DFT results

r2SCAN and r2SCAN+rVV10 run on indium zinc sulfide (ZnIn₂S₄) in R3m finished: static ε_r = 12
r2SCAN + spin-orbit coupling run on La2OTe2 in Ibam (remark: The undoped crystal's own electrons and holes change the coefficient by 10 μV/K or more up to 10¹⁸ per cm³ at 600 K and up to 10¹⁹ at 900 K, and the second set's often at heavier doping and lower temperature too. Those values, of which some even have their sign reversed, hang on the gap, and on giving electrons and holes the same relaxation time. r2SCAN usually makes a gap too narrow. HSE06 gives these bands a gap of 0.59 eV) finished: intrinsic a-axis conductivity normalised by the relaxation time τ at 300 K = 0.00046 ×10¹⁸ per Ω m s, intrinsic a-axis conductivity normalised by the relaxation time τ at 600 K = 0.047 ×10¹⁸ per Ω m s, intrinsic a-axis conductivity normalised by the relaxation time τ at 900 K = 0.28 ×10¹⁸ per Ω m s, b-axis electrical conductivity per relaxation time σ/τ of the undoped material at 300 K = 0.00050 ×10¹⁸ per Ω m s, b-axis electrical conductivity per relaxation time σ/τ of the undoped material at 600 K = 0.056 ×10¹⁸ per Ω m s, b-axis electrical conductivity per relaxation time σ/τ of the undoped material at 900 K = 0.36 ×10¹⁸ per Ω m s